Relaxed structures from a DFT study of S on O's site next to a vacancy of O in HfO2 (P21/c)

They can include metastable forms and reference structures, such as a clean host or a free molecule. Learned potentials proposed many of the starting structures, and made any amorphous part.

A periodic cell (Hf48O94S, charge +2), relaxed in HSE06:
143
Lattice="-4.2463 10.3485 -5.2284 4.2463 10.3485 5.2284 11.134 -5.1742 -5.2284" pbc="T T T"
Hf 7.726 7.624 -9.032
O 6.419 6.409 -7.894
O 6.614 3.837 -7.77
O 6.725 9.063 -7.721
O 8.522 1.686 -7.065
O 3.461 6.837 -7.065
Hf -0.004 7.993 -6.747
Hf 5.123 7.98 -6.732
Hf 7.327 0.2 -6.324
Hf 7.144 5.141 -6.32
Hf 2.222 5.386 -6.326
Hf 2.204 10.565 -6.329
Hf 7.36 10.58 -6.326
O 9.134 9.564 -6.064
O 9.041 -0.886 -6.012
O 3.929 4.265 -6.003
O 8.974 4.258 -6.008
O 3.906 9.449 -6.03
O -1.213 9.467 -5.981
O 10.903 1.324 -5.354
O 0.657 6.507 -5.354
O 5.756 11.702 -5.361
O 10.881 -3.828 -5.342
O 5.76 1.319 -5.344
O 5.755 6.434 -5.268
S 8.493 6.921 -5.35
O 0.634 11.676 -5.337
O 10.922 11.695 -5.335
O 6.22 3.822 -5.095
O 1.118 9.031 -5.114
O 6.195 9.058 -5.121
O 2.957 11.257 -4.468
O 8.084 11.263 -4.469
O 8.093 0.908 -4.444
O 2.946 6.059 -4.429
O -2.204 11.237 -4.335
Hf 9.901 4.931 -4.19
Hf 4.634 10.163 -4.15
Hf 9.78 15.284 -4.168
Hf 9.778 -0.192 -4.145
Hf 4.619 4.964 -4.101
Hf -0.461 10.152 -4.124
Hf 9.776 10.153 -4.138
Hf 6.896 2.36 -3.68
Hf 12.048 2.357 -3.702
Hf 12.079 7.531 -3.706
Hf 1.766 7.564 -3.709
Hf 1.787 12.733 -3.715
Hf 6.862 12.72 -3.734
Hf 12.033 12.7 -3.714
Hf 6.793 7.673 -3.649
O 8.653 -1.719 -3.389
O 3.454 3.475 -3.366
O 8.558 3.616 -3.413
O -1.66 8.658 -3.39
O 3.478 8.653 -3.395
O 8.568 13.82 -3.413
O 3.477 13.856 -3.397
O 8.508 8.807 -3.297
O -1.672 13.71 -3.271
O 10.462 6.422 -2.79
O 5.333 1.256 -2.722
O 10.453 1.258 -2.741
O 0.199 6.447 -2.736
O 5.3 6.448 -2.693
O 0.19 11.641 -2.718
O 5.311 11.604 -2.738
O 10.446 11.585 -2.731
O 5.357 16.79 -2.737
O 5.818 -1.262 -2.502
O 0.682 3.927 -2.499
O 5.784 3.92 -2.493
O 10.939 3.916 -2.532
O 0.671 9.104 -2.505
O 5.78 9.092 -2.489
O 10.919 9.064 -2.503
O 0.715 14.295 -2.492
O 5.809 14.266 -2.508
O 7.729 6.731 -2.033
O 7.67 1.701 -1.852
O 2.55 12.047 -1.853
O 7.627 11.995 -1.859
O 2.517 1.687 -1.795
O 12.762 1.733 -1.826
O 2.511 6.871 -1.81
O 12.779 6.873 -1.83
O 2.554 17.214 -1.84
Hf -0.905 7.958 -1.55
Hf 9.354 7.978 -1.553
Hf -0.905 2.808 -1.547
Hf 4.219 2.792 -1.508
Hf 9.358 2.828 -1.54
Hf 4.213 7.948 -1.499
Hf 9.276 13.071 -1.547
Hf 4.249 13.158 -1.529
Hf -0.721 13.216 -1.447
Hf 1.329 0.203 -1.064
Hf 1.333 5.391 -1.096
Hf 6.462 5.382 -1.096
Hf 11.587 5.394 -1.102
Hf 6.447 10.545 -1.061
Hf 1.415 10.555 -1.115
Hf 1.373 15.773 -1.076
O 8.143 4.256 -0.765
O 13.299 4.29 -0.79
O 3.074 9.446 -0.774
O 3.051 14.629 -0.782
O 3.006 4.241 -0.725
O 8.122 9.378 -0.729
O 4.869 6.469 -0.09
O 10.033 6.506 -0.14
O -0.025 11.674 -0.143
O 4.899 11.668 -0.111
O 5.352 3.847 0.125
O 0.221 3.852 0.093
O 10.485 3.862 0.09
O 0.227 9.009 0.098
O 5.378 8.993 0.121
O 10.495 9.019 0.114
O 0.267 14.207 0.134
O 5.379 14.185 0.111
O 0.231 19.375 0.121
O 7.254 6.133 0.718
O 2.064 6.007 0.823
O 12.36 6.073 0.777
O 2.152 11.218 0.809
O 7.227 11.252 0.781
O 2.115 16.423 0.783
Hf 3.777 4.939 1.115
Hf 8.922 4.973 1.076
Hf 3.82 10.123 1.11
Hf 8.915 10.115 1.093
Hf 3.82 15.31 1.079
Hf 6.027 7.544 1.532
Hf 11.161 7.547 1.521
Hf 6.015 12.71 1.538
O 2.621 8.622 1.812
O 2.619 13.832 1.823
O 7.714 8.677 1.871
O 4.455 6.432 2.508
O 4.457 11.604 2.516
O 4.933 9.092 2.749
Hf 3.36 7.969 3.699

A periodic cell (Hf48O94S, charge +1, net moment 1 μB), relaxed in HSE06:
143
Lattice="-4.2463 10.3485 -5.2284 4.2463 10.3485 5.2284 11.134 -5.1742 -5.2284" pbc="T T T"
Hf 7.673 7.678 -8.837
O 6.129 6.458 -7.934
O 6.632 3.885 -7.729
O 6.65 9.124 -7.715
O 8.529 1.769 -7.09
O 3.371 6.902 -7.024
O 8.373 7.128 -6.83
Hf 0.002 7.956 -6.769
Hf 5.091 2.81 -6.75
Hf 5.096 7.956 -6.726
Hf 7.367 5.403 -6.36
Hf 2.272 10.566 -6.363
Hf 7.338 0.223 -6.333
Hf 2.213 5.38 -6.314
Hf 7.327 10.58 -6.293
O 9.089 4.312 -6.089
O 9.102 9.565 -6.077
O 9.058 -0.849 -6.042
O 3.92 4.288 -6.011
O -1.137 9.468 -5.968
O 3.959 9.499 -6.033
O 5.764 1.336 -5.358
O 10.887 6.504 -5.355
O 10.97 -3.822 -5.332
O 10.893 1.339 -5.333
O 0.644 6.48 -5.338
O 5.755 6.491 -5.329
O 10.889 11.643 -5.34
O 0.667 11.654 -5.35
O 5.758 11.694 -5.331
O 1.242 8.95 -5.16
O 6.251 3.85 -5.127
O 6.245 9.016 -5.105
O 8.075 0.902 -4.46
O 2.963 6.017 -4.416
O 8.06 5.99 -4.417
O 2.939 11.21 -4.422
O 8.07 11.215 -4.415
Hf 9.8 4.965 -4.154
Hf -0.137 10.142 -4.18
Hf 9.788 10.123 -4.158
Hf 9.759 -0.186 -4.138
Hf 4.694 4.949 -4.137
Hf 4.676 10.133 -4.125
Hf 9.799 15.312 -4.149
Hf 6.897 2.396 -3.718
Hf 12.024 2.379 -3.695
Hf 1.806 7.488 -3.698
Hf 6.905 7.526 -3.717
Hf 12.026 7.554 -3.699
S -2.431 10.578 -3.746
Hf 6.891 12.727 -3.697
Hf 11.949 12.692 -3.719
Hf 1.82 12.759 -3.681
O -1.625 13.713 -3.461
O 8.61 -1.7 -3.408
O 3.487 3.442 -3.389
O 8.634 3.453 -3.435
O 3.491 8.624 -3.41
O 8.627 8.607 -3.447
O 3.51 13.83 -3.397
O 8.6 13.821 -3.424
O 5.338 1.264 -2.736
O 10.446 1.264 -2.726
O 0.203 6.419 -2.713
O 5.325 6.426 -2.721
O 10.459 6.431 -2.738
O 0.274 11.614 -2.724
O 5.318 11.606 -2.717
O 10.46 11.596 -2.747
O 5.329 16.782 -2.735
O 5.812 -1.247 -2.523
O 0.683 3.906 -2.479
O 5.81 3.917 -2.506
O 10.936 3.927 -2.512
O 0.629 9.074 -2.536
O 5.807 9.09 -2.497
O 10.93 9.097 -2.51
O 0.668 14.281 -2.511
O 5.814 14.271 -2.493
O 7.662 1.72 -1.835
O 12.728 1.748 -1.794
O 2.511 6.884 -1.795
O 7.644 6.885 -1.822
O 12.771 6.902 -1.811
O 2.54 12.076 -1.794
O 7.634 12.055 -1.818
O 2.522 17.231 -1.822
O 2.507 1.677 -1.718
Hf -0.892 2.801 -1.519
Hf 4.232 2.798 -1.531
Hf 9.373 2.815 -1.535
Hf -0.867 7.937 -1.488
Hf 4.243 7.971 -1.523
Hf 9.36 7.976 -1.538
Hf -0.918 13.154 -1.513
Hf 4.251 13.154 -1.504
Hf 1.326 0.131 -1.098
Hf 1.339 5.375 -1.071
Hf 6.465 5.39 -1.091
Hf 11.592 5.395 -1.093
Hf 1.346 10.58 -1.074
Hf 6.46 10.559 -1.083
Hf 1.333 15.738 -1.09
O 3.054 4.3 -0.798
O 8.176 4.296 -0.802
O 13.309 4.33 -0.821
O 3.049 9.476 -0.809
O 8.178 9.471 -0.803
O 3.047 14.65 -0.785
O 4.882 6.488 -0.106
O 10.017 6.518 -0.118
O 4.892 11.673 -0.099
O 0.16 19.269 0.046
O 5.365 3.824 0.107
O 0.206 3.875 0.136
O 10.497 3.855 0.109
O 0.255 9.017 0.104
O 5.36 9.006 0.113
O 10.505 9.031 0.097
O 0.239 14.179 0.107
O 5.364 14.176 0.136
O 2.059 6.015 0.834
O 7.209 6.051 0.79
O 12.339 6.061 0.797
O 2.073 11.226 0.797
O 7.199 11.219 0.819
O 2.092 16.456 0.793
Hf 3.795 4.948 1.088
Hf 8.933 4.971 1.077
Hf 3.794 10.133 1.08
Hf 8.925 10.137 1.08
Hf 3.787 15.307 1.091
Hf 6.026 7.538 1.523
Hf 11.15 7.556 1.519
Hf 6.013 12.708 1.553
O 2.618 8.625 1.801
O 7.735 8.644 1.825
O 2.609 13.819 1.821
O 4.444 6.433 2.501
O 4.446 11.589 2.51
O 4.937 9.088 2.723
Hf 3.329 7.954 3.686

A periodic cell (Hf48O94S), relaxed in HSE06:
143
Lattice="-4.2463 10.3485 -5.2284 4.2463 10.3485 5.2284 11.134 -5.1742 -5.2284" pbc="T T T"
Hf 7.773 7.566 -8.909
O 6.124 6.465 -7.962
O 6.645 9.142 -7.75
O 6.626 3.955 -7.74
O 8.588 1.717 -7.072
O 3.374 6.908 -7.04
O 8.323 7.133 -6.944
Hf 5.103 2.8 -6.772
Hf 5.069 8.04 -6.764
S 9.322 4.661 -6.705
Hf -0.024 7.981 -6.725
Hf 7.352 0.227 -6.321
Hf 2.216 5.384 -6.333
Hf 7.11 5.501 -6.345
Hf 2.185 10.58 -6.304
Hf 7.34 10.579 -6.315
O 9.065 -0.875 -6.037
O 3.941 4.306 -6.035
O 3.912 9.504 -6.023
O 9.099 9.554 -6.048
O -1.224 9.445 -5.947
O 0.655 6.487 -5.364
O 5.765 11.699 -5.354
O 10.891 -3.856 -5.334
O 10.956 1.243 -5.337
O 5.779 1.353 -5.345
O 5.664 6.583 -5.304
O 10.927 6.574 -5.299
O 0.643 11.681 -5.335
O 10.917 11.693 -5.336
O 6.245 3.885 -5.13
O 1.114 9.023 -5.112
O 6.25 9.05 -5.121
O 8.102 0.901 -4.458
O 8.036 6.017 -4.456
O 2.947 6.018 -4.431
O 2.966 11.236 -4.435
O 8.081 11.231 -4.424
O -2.221 11.156 -4.329
Hf 9.782 15.301 -4.151
Hf 9.802 -0.211 -4.15
Hf 4.649 4.95 -4.118
Hf 9.814 5.014 -4.137
Hf 4.673 10.141 -4.14
Hf 9.812 10.163 -4.142
Hf -0.531 10.035 -4.023
Hf 6.908 2.388 -3.717
Hf 12.048 2.363 -3.699
Hf 1.793 7.548 -3.741
Hf 6.9 7.559 -3.699
Hf 12.037 7.564 -3.701
Hf 1.76 12.699 -3.696
Hf 6.886 12.725 -3.709
Hf 12.096 12.734 -3.704
O 8.638 3.477 -3.496
O 8.582 -1.684 -3.419
O 3.485 3.448 -3.402
O 3.515 8.616 -3.432
O 8.627 8.639 -3.435
O -1.617 13.774 -3.434
O 3.482 13.813 -3.411
O 8.592 13.808 -3.425
O 0.289 6.33 -2.757
O 5.331 1.257 -2.735
O 10.455 1.283 -2.743
O 5.331 6.419 -2.714
O 10.446 6.438 -2.734
O 0.219 11.604 -2.713
O 5.325 11.6 -2.729
O 10.503 11.626 -2.722
O 5.319 16.775 -2.74
O 5.791 -1.253 -2.492
O 0.697 3.87 -2.492
O 5.81 3.908 -2.503
O 10.934 3.937 -2.503
O 0.76 9.023 -2.522
O 5.81 9.089 -2.497
O 10.934 9.103 -2.498
O 0.665 14.265 -2.488
O 5.802 14.26 -2.506
O 2.525 1.687 -1.789
O 7.646 1.723 -1.844
O 12.765 1.736 -1.803
O 2.524 6.87 -1.811
O 7.649 6.891 -1.831
O 12.764 6.889 -1.814
O 2.522 12.03 -1.813
O 7.643 12.05 -1.822
O 2.523 17.224 -1.815
Hf 9.365 2.809 -1.553
Hf -0.719 7.747 -1.603
Hf -0.887 2.785 -1.521
Hf 4.257 2.77 -1.517
Hf 4.225 7.97 -1.522
Hf 9.359 7.988 -1.533
Hf 4.225 13.132 -1.538
Hf -0.933 13.161 -1.514
Hf 1.334 0.201 -1.056
Hf 1.402 5.32 -1.08
Hf 6.459 5.391 -1.091
Hf 11.582 5.392 -1.085
Hf 1.301 10.546 -1.083
Hf 6.457 10.559 -1.084
Hf 1.329 15.734 -1.085
O 3.091 4.271 -0.786
O 8.182 4.307 -0.823
O 13.308 4.304 -0.801
O 3.039 9.465 -0.801
O 8.172 9.467 -0.793
O 3.044 14.629 -0.802
O 4.888 6.501 -0.105
O 10.01 6.52 -0.125
O 4.888 11.668 -0.11
O 0.244 3.817 0.113
O 5.391 3.843 0.121
O 10.486 3.852 0.106
O 0.234 8.974 0.13
O 5.363 9.013 0.118
O 10.494 9.037 0.111
O 0.24 14.219 0.123
O 5.371 14.168 0.106
O 0.249 19.361 0.133
O 2.106 6.025 0.816
O 7.211 6.065 0.786
O 12.314 6.052 0.801
O 2.068 11.21 0.803
O 7.21 11.224 0.796
O 2.099 16.4 0.797
Hf 3.825 4.951 1.104
Hf 8.911 4.956 1.081
Hf 3.787 10.131 1.085
Hf 8.92 10.133 1.092
Hf 3.811 15.269 1.058
Hf 6.024 7.55 1.536
Hf 11.126 7.55 1.524
Hf 6.018 12.701 1.539
O 2.626 8.625 1.818
O 7.723 8.663 1.846
O 2.627 13.803 1.812
O 4.455 6.431 2.509
O 4.447 11.589 2.509
O 4.932 9.091 2.746
Hf 3.363 7.976 3.71

A periodic cell (Hf48O94S, charge +2), relaxed in DD-r2SCAN (22% exact exchange):
143
Lattice="-4.2408 10.328 -5.2028 4.2408 10.328 5.2028 11.0645 -5.164 -5.2028" pbc="T T T"
Hf 7.66 7.607 -8.985
O 6.346 6.396 -7.852
O 6.564 3.83 -7.737
O 6.676 9.045 -7.684
O 8.445 1.7 -7.012
O 3.407 6.843 -7.011
Hf -0.024 7.973 -6.711
Hf 5.079 7.958 -6.697
Hf 7.271 0.195 -6.292
Hf 7.089 5.13 -6.295
Hf 2.189 5.37 -6.294
Hf 2.173 10.54 -6.296
Hf 7.303 10.555 -6.293
O 8.992 -0.866 -5.999
O 3.905 4.274 -5.99
O 8.921 4.262 -5.992
O 3.881 9.448 -6.017
O -1.213 9.466 -5.966
O 9.082 9.558 -6.049
O 10.804 -3.821 -5.309
O 5.708 1.316 -5.312
O 10.826 1.323 -5.321
O 0.631 6.494 -5.321
S 8.427 6.916 -5.343
O 0.608 11.653 -5.305
O 5.704 11.679 -5.329
O 10.845 11.672 -5.303
O 5.704 6.422 -5.238
O 6.178 3.81 -5.073
O 1.103 9.009 -5.092
O 6.153 9.039 -5.097
O 8.028 0.888 -4.405
O 2.902 6.025 -4.386
O 2.915 11.213 -4.426
O 8.019 11.224 -4.433
O -2.221 11.195 -4.294
Hf 9.844 4.927 -4.172
Hf 9.719 -0.191 -4.122
Hf 4.583 4.954 -4.078
Hf -0.47 10.133 -4.102
Hf 4.6 10.144 -4.127
Hf 9.718 10.135 -4.117
Hf 9.72 15.257 -4.146
Hf 6.847 2.357 -3.661
Hf 11.976 2.354 -3.684
Hf 12.008 7.518 -3.687
Hf 1.744 7.551 -3.689
Hf 1.766 12.71 -3.696
Hf 6.815 12.696 -3.715
Hf 11.96 12.676 -3.695
Hf 6.747 7.657 -3.631
O 8.614 -1.737 -3.388
O 3.441 3.444 -3.366
O 8.511 3.601 -3.407
O -1.648 8.619 -3.39
O 3.465 8.613 -3.395
O 3.463 13.809 -3.394
O 8.528 13.773 -3.412
O 8.461 8.78 -3.287
O -1.664 13.67 -3.268
O 10.394 6.409 -2.773
O 5.291 1.251 -2.703
O 10.385 1.253 -2.722
O 0.183 6.43 -2.716
O 5.26 6.431 -2.674
O 0.177 11.614 -2.7
O 5.269 11.578 -2.718
O 10.379 11.559 -2.712
O 5.314 16.755 -2.717
O 5.788 -1.259 -2.492
O 0.677 3.92 -2.489
O 5.752 3.912 -2.483
O 10.882 3.911 -2.527
O 10.864 9.047 -2.496
O 0.665 9.087 -2.496
O 5.747 9.074 -2.478
O 5.779 14.239 -2.499
O 0.711 14.267 -2.485
O 7.679 6.722 -2.015
O 2.483 1.703 -1.765
O 7.613 1.713 -1.827
O 12.677 1.749 -1.799
O 2.476 6.879 -1.779
O 12.694 6.881 -1.801
O 2.516 12.044 -1.822
O 7.571 11.987 -1.832
O 2.52 17.198 -1.809
Hf -0.904 2.798 -1.537
Hf 4.194 2.781 -1.499
Hf 9.309 2.818 -1.531
Hf -0.905 7.937 -1.541
Hf 4.187 7.929 -1.488
Hf 9.305 7.959 -1.544
Hf 9.228 13.042 -1.537
Hf 4.225 13.127 -1.518
Hf -0.719 13.184 -1.444
Hf 1.316 0.197 -1.057
Hf 1.319 5.376 -1.089
Hf 6.423 5.365 -1.088
Hf 11.524 5.379 -1.097
Hf 1.403 10.529 -1.109
Hf 6.409 10.52 -1.055
Hf 1.359 15.736 -1.069
O 8.11 4.26 -0.77
O 13.245 4.301 -0.806
O 3.075 9.452 -0.789
O 3.048 14.619 -0.793
O 3.002 4.253 -0.739
O 8.087 9.37 -0.733
O 4.837 6.456 -0.083
O 9.975 6.493 -0.135
O 4.866 11.645 -0.103
O -0.029 11.65 -0.137
O 0.225 3.84 0.09
O 5.331 3.836 0.122
O 10.441 3.851 0.085
O 0.232 8.989 0.093
O 5.356 8.971 0.12
O 10.449 8.998 0.11
O 0.27 14.175 0.129
O 5.359 14.153 0.108
O 0.234 19.333 0.117
O 7.209 6.104 0.732
O 2.038 5.972 0.839
O 12.284 6.04 0.791
O 2.125 11.169 0.829
O 7.178 11.209 0.796
O 2.09 16.366 0.8
Hf 3.761 4.932 1.112
Hf 8.883 4.965 1.073
Hf 3.805 10.105 1.107
Hf 8.874 10.096 1.091
Hf 3.806 15.282 1.076
Hf 5.998 7.531 1.528
Hf 11.108 7.534 1.514
Hf 5.986 12.686 1.533
O 2.629 8.579 1.783
O 2.628 13.781 1.798
O 7.692 8.641 1.851
O 4.432 6.414 2.502
O 4.435 11.577 2.511
O 4.92 9.074 2.733
Hf 3.353 7.948 3.683

A periodic cell (Hf48O94S, charge +1, net moment 1 μB), relaxed in DD-r2SCAN (22% exact exchange):
143
Lattice="-4.2408 10.328 -5.2028 4.2408 10.328 5.2028 11.0645 -5.164 -5.2028" pbc="T T T"
Hf 7.61 7.662 -8.797
O 6.072 6.442 -7.891
O 6.577 3.877 -7.692
O 6.6 9.108 -7.683
O 8.454 1.779 -7.038
O 3.319 6.907 -6.971
O 8.3 7.125 -6.779
Hf 5.047 2.799 -6.716
Hf -0.016 7.935 -6.736
Hf 5.052 7.936 -6.692
Hf 7.282 0.217 -6.302
Hf 2.182 5.364 -6.284
Hf 7.31 5.387 -6.326
Hf 2.241 10.542 -6.334
Hf 7.272 10.553 -6.263
O 9.035 4.315 -6.064
O 9.053 9.563 -6.065
O 9.011 -0.829 -6.03
O 3.896 4.298 -6
O -1.14 9.462 -5.952
O 3.937 9.5 -6.023
O 10.893 -3.815 -5.3
O 5.715 1.334 -5.327
O 10.818 1.337 -5.301
O 0.619 6.47 -5.307
O 5.705 6.479 -5.298
O 10.812 6.491 -5.323
O 0.645 11.635 -5.32
O 10.815 11.623 -5.308
O 5.708 11.67 -5.299
O 6.211 3.84 -5.106
O 1.225 8.929 -5.14
O 6.204 8.996 -5.085
O 8.007 0.877 -4.418
O 2.92 5.983 -4.376
O 7.994 5.96 -4.377
O 2.894 11.163 -4.381
O 8.003 11.17 -4.376
Hf -0.146 10.124 -4.159
Hf 9.701 -0.184 -4.116
Hf 4.659 4.941 -4.117
Hf 9.74 4.956 -4.131
Hf 4.642 10.115 -4.104
Hf 9.73 10.106 -4.137
Hf 9.739 15.283 -4.128
Hf 6.852 2.394 -3.699
Hf 11.953 2.376 -3.677
Hf 1.786 7.475 -3.68
Hf 6.859 7.515 -3.7
Hf 11.954 7.541 -3.681
S -2.43 10.556 -3.718
Hf 1.797 12.735 -3.664
Hf 6.844 12.702 -3.68
Hf 11.881 12.671 -3.698
O -1.617 13.667 -3.457
O 8.572 -1.719 -3.41
O 3.472 3.416 -3.388
O 8.595 3.424 -3.434
O 3.479 8.584 -3.412
O 8.59 8.569 -3.449
O 3.498 13.779 -3.4
O 8.561 13.77 -3.427
O 5.298 1.259 -2.719
O 10.381 1.258 -2.707
O 0.187 6.403 -2.696
O 5.284 6.41 -2.703
O 10.394 6.415 -2.719
O 0.26 11.588 -2.705
O 5.276 11.578 -2.699
O 10.396 11.571 -2.728
O 5.29 16.745 -2.716
O 5.782 -1.244 -2.515
O 0.678 3.899 -2.472
O 5.779 3.91 -2.498
O 10.881 3.92 -2.504
O 0.626 9.055 -2.528
O 5.777 9.072 -2.491
O 10.875 9.081 -2.503
O 5.784 14.243 -2.487
O 0.662 14.252 -2.503
O 7.603 1.738 -1.805
O 12.645 1.765 -1.766
O 2.479 6.889 -1.768
O 7.587 6.891 -1.795
O 12.688 6.908 -1.783
O 7.575 12.049 -1.793
O 2.508 12.071 -1.767
O 2.491 17.214 -1.797
O 2.479 1.688 -1.696
Hf -0.891 2.791 -1.511
Hf 4.208 2.789 -1.523
Hf 9.324 2.804 -1.526
Hf -0.868 7.919 -1.48
Hf 4.219 7.95 -1.515
Hf 9.311 7.955 -1.53
Hf -0.918 13.121 -1.505
Hf 4.227 13.123 -1.497
Hf 1.314 0.129 -1.094
Hf 1.327 5.36 -1.066
Hf 6.428 5.376 -1.086
Hf 11.53 5.38 -1.088
Hf 6.423 10.533 -1.079
Hf 1.334 10.554 -1.069
Hf 1.321 15.702 -1.085
O 3.048 4.308 -0.809
O 8.148 4.307 -0.816
O 13.257 4.342 -0.837
O 3.046 9.476 -0.823
O 8.149 9.471 -0.817
O 3.044 14.639 -0.799
O 4.851 6.476 -0.1
O 9.961 6.505 -0.113
O 4.861 11.651 -0.093
O 0.166 19.229 0.043
O 5.345 3.815 0.102
O 10.452 3.844 0.103
O 0.212 3.862 0.13
O 0.26 8.996 0.099
O 5.34 8.985 0.107
O 10.459 9.009 0.092
O 0.244 14.149 0.101
O 5.345 14.146 0.13
O 2.036 5.982 0.848
O 7.162 6.018 0.804
O 12.266 6.026 0.812
O 2.051 11.182 0.812
O 7.154 11.177 0.83
O 2.072 16.404 0.806
Hf 3.779 4.939 1.084
Hf 8.894 4.963 1.073
Hf 3.779 10.114 1.076
Hf 8.886 10.119 1.074
Hf 3.774 15.278 1.086
Hf 5.999 7.524 1.515
Hf 11.099 7.543 1.511
Hf 5.987 12.685 1.544
O 2.624 8.585 1.774
O 7.715 8.607 1.799
O 2.615 13.77 1.794
O 4.423 6.416 2.494
O 4.425 11.563 2.504
O 4.926 9.07 2.704
Hf 3.324 7.933 3.669

A periodic cell (Hf48O94S), relaxed in DD-r2SCAN (22% exact exchange):
143
Lattice="-4.2408 10.328 -5.2028 4.2408 10.328 5.2028 11.0645 -5.164 -5.2028" pbc="T T T"
Hf 7.708 7.553 -8.865
O 6.066 6.448 -7.917
O 6.576 3.946 -7.706
O 6.597 9.125 -7.716
O 8.516 1.73 -7.02
O 3.323 6.914 -6.985
O 8.253 7.13 -6.894
Hf 5.06 2.789 -6.737
S 9.26 4.656 -6.676
Hf -0.041 7.961 -6.692
Hf 5.027 8.02 -6.728
Hf 7.298 0.223 -6.289
Hf 2.186 5.369 -6.301
Hf 7.055 5.484 -6.311
Hf 2.154 10.553 -6.272
Hf 7.287 10.553 -6.284
O 9.018 -0.855 -6.024
O 3.922 4.319 -6.023
O 3.89 9.504 -6.01
O 9.052 9.553 -6.036
O -1.219 9.45 -5.939
O 10.816 -3.845 -5.301
O 10.882 1.244 -5.304
O 5.729 1.35 -5.313
O 0.631 6.475 -5.331
O 5.616 6.569 -5.271
O 10.854 6.561 -5.267
O 0.614 11.653 -5.299
O 5.716 11.675 -5.321
O 10.843 11.673 -5.302
O 6.205 3.872 -5.107
O 1.102 9.001 -5.091
O 6.211 9.028 -5.1
O 8.036 0.88 -4.417
O 2.906 5.984 -4.389
O 7.974 5.989 -4.419
O 2.925 11.193 -4.394
O 8.015 11.186 -4.383
O -2.233 11.123 -4.299
Hf 9.744 -0.209 -4.128
Hf 4.617 4.942 -4.094
Hf 9.756 5.004 -4.113
Hf 4.64 10.123 -4.118
Hf 9.755 10.146 -4.12
Hf 9.724 15.273 -4.13
Hf -0.535 10.024 -4.007
Hf 6.862 2.386 -3.696
Hf 11.978 2.361 -3.679
Hf 1.775 7.534 -3.722
Hf 6.855 7.547 -3.681
Hf 11.966 7.551 -3.681
Hf 1.74 12.678 -3.675
Hf 6.841 12.701 -3.691
Hf 12.026 12.716 -3.683
O 8.597 3.452 -3.49
O 8.545 -1.702 -3.418
O 3.474 3.42 -3.402
O 3.503 8.578 -3.431
O 8.591 8.601 -3.436
O -1.607 13.727 -3.431
O 3.471 13.767 -3.409
O 8.556 13.758 -3.427
O 5.291 1.251 -2.714
O 10.391 1.277 -2.723
O 0.275 6.316 -2.738
O 5.291 6.403 -2.694
O 10.382 6.422 -2.712
O 0.208 11.582 -2.694
O 5.286 11.574 -2.709
O 10.438 11.6 -2.702
O 5.28 16.739 -2.72
O 5.763 -1.249 -2.485
O 0.693 3.865 -2.484
O 5.78 3.901 -2.493
O 10.879 3.929 -2.496
O 0.753 9.009 -2.514
O 5.781 9.072 -2.49
O 10.88 9.086 -2.49
O 0.662 14.237 -2.479
O 5.774 14.234 -2.498
O 2.494 1.704 -1.764
O 7.591 1.737 -1.816
O 12.683 1.753 -1.774
O 2.493 6.876 -1.782
O 7.593 6.894 -1.804
O 12.683 6.895 -1.785
O 2.494 12.026 -1.783
O 7.585 12.047 -1.794
O 2.491 17.21 -1.787
Hf -0.721 7.733 -1.591
Hf -0.885 2.776 -1.512
Hf 4.232 2.76 -1.506
Hf 9.316 2.799 -1.542
Hf 4.203 7.95 -1.513
Hf 9.311 7.967 -1.524
Hf -0.932 13.13 -1.504
Hf 4.203 13.104 -1.527
Hf 1.323 0.2 -1.052
Hf 1.39 5.306 -1.074
Hf 6.424 5.376 -1.084
Hf 11.522 5.378 -1.079
Hf 1.293 10.522 -1.077
Hf 6.421 10.534 -1.078
Hf 1.319 15.699 -1.078
O 3.089 4.284 -0.799
O 8.153 4.316 -0.833
O 13.256 4.316 -0.815
O 3.037 9.466 -0.813
O 8.146 9.468 -0.807
O 3.043 14.62 -0.814
O 4.858 6.488 -0.098
O 9.955 6.507 -0.117
O 4.858 11.646 -0.104
O 0.251 3.808 0.109
O 5.37 3.83 0.117
O 10.442 3.84 0.102
O 0.241 8.954 0.125
O 5.344 8.992 0.113
O 10.451 9.015 0.106
O 5.354 14.138 0.101
O 0.246 14.188 0.119
O 0.255 19.321 0.128
O 2.083 5.991 0.832
O 7.164 6.032 0.802
O 12.242 6.018 0.817
O 2.046 11.166 0.821
O 7.164 11.18 0.81
O 2.079 16.348 0.813
Hf 3.81 4.943 1.102
Hf 8.873 4.949 1.078
Hf 3.774 10.113 1.082
Hf 8.883 10.115 1.087
Hf 3.798 15.242 1.055
Hf 5.998 7.538 1.529
Hf 11.075 7.538 1.518
Hf 5.993 12.678 1.531
O 2.634 8.585 1.792
O 7.706 8.623 1.818
O 2.634 13.754 1.786
O 4.435 6.415 2.504
O 4.427 11.564 2.502
O 4.922 9.075 2.728
Hf 3.36 7.956 3.694
